Simulation summary

According to HSE06 on r²SCAN+rVV10 geometries, layered hexagonal GaN doped with 8.33 cat% In, held flat (relaxed lattice parameters and positions (zero stress), one Ga₄₄In₄N₄₈ SQS, no configurational averaging) (remark: not checked against measurements) has an energy relative to the wurtzite phase of 474.3 meV per formula unit.

At the PBEsol level, zinc blende GaN with Zn on 12.5% of the cation sites and Ti on 12.5% of the cation sites (stress-free, one quasi-random Ga36Zn6Ti6N48 cell) (remark: not checked against measurements) shows an energy relative to the wurtzite phase of -11.5 meV per formula unit.

At the r²SCAN+rVV10 level, layered hexagonal (held flat) Al0.67Sc0.33N with In on 8.33% of the cation sites (stress-free, one quasi-random Al28Sc16In4N48 cell) (remark: not checked against measurements) shows an energy relative to the wurtzite phase of 97.9 meV per formula unit.

At the HSE06 on r²SCAN+rVV10 geometries level, gadolinium-doped zinc blende Al₀.₆₇Sc₀.₃₃N, 16.7 at.% on the cation sublattice (relaxed lattice parameters and positions (zero stress), one Al₂₄Sc₁₆Gd₈N₄₈ SQS, no configurational averaging) (remark: not checked against measurements) shows an energy relative to the wurtzite phase of 149.0 meV per formula unit.

At the PBEsol level, (Ca, Zr) co-doped layered hexagonal AlN with 4.17% Ca and 4.17% Zr on the cation sites, layers held flat (relaxed lattice parameters and positions (zero stress), one Al₄₄Ca₂Zr₂N₄₈ SQS, no configurational averaging) (remark: not checked against measurements) shows an energy relative to the wurtzite phase of 160.7 meV per formula unit.

At the r²SCAN+rVV10 level, (Li, Sc) co-doped layered hexagonal ZnO with 25% Li and 25% Sc on the cation sites, layers held flat (relaxed lattice parameters and positions (zero stress), one Zn₂₄Li₁₂Sc₁₂O₄₈ SQS, no configurational averaging) (remark: not checked against measurements) shows an energy relative to the wurtzite phase of -1.5 meV per formula unit.

At the HSE06 on r²SCAN+rVV10 geometries level, rock salt Al0.67Sc0.33N with Ca on 4.17% of the cation sites and Si on 4.17% of the cation sites (stress-free, one quasi-random Al28Sc16Si2Ca2N48 cell) (remark: the same calculation in r2SCAN+rVV10 missed its lab check) shows an energy relative to the wurtzite phase of 149.0 meV per formula unit.

At the HSE06 on r²SCAN+rVV10 geometries level, rock salt Zn0.67Mg0.33O with Sr on 8.33% of the cation sites (stress-free, one quasi-random Zn28Mg16Sr4O48 cell) (remark: the same calculation in r2SCAN+rVV10 missed its lab check) shows an energy relative to the wurtzite phase of 129.8 meV per formula unit.

According to r²SCAN+rVV10, zinc blende Al0.75Sc0.25N with In on 4.17% of the cation sites (stress-free, one quasi-random Al34Sc12In2N48 cell) (remark: not checked against measurements) has an energy relative to the wurtzite phase of 97.4 meV per formula unit.

At the LDA level, zinc blende GaN with Ca on 4.17% of the cation sites and Hf on 4.17% of the cation sites (stress-free, one quasi-random Ga44Ca2Hf2N48 cell) (remark: not checked against measurements) shows an energy relative to the wurtzite phase of 30.1 meV per formula unit.

According to r²SCAN+rVV10, layered hexagonal (held flat) GaN with Mg on 4.17% of the cation sites and Ti on 4.17% of the cation sites (stress-free, one quasi-random Ga44Mg2Ti2N48 cell) (remark: not checked against measurements) has an energy relative to the wurtzite phase of 424.0 meV per formula unit.

At the LDA level, boron-doped zinc blende GaN, 16.7 at.% on the cation sublattice (relaxed lattice parameters and positions (zero stress), one Ga₄₀B₈N₄₈ SQS, no configurational averaging) (remark: not checked against measurements) shows an energy relative to the wurtzite phase of 7.8 meV per formula unit.